Rb2K3AuP2 [P63/mmc] by r2SCAN+rVV10 → P 3p orbital occupancy per atom 4.6, DOS-weighted average of E − E_VBM over occupied P 3p states -1.19 eV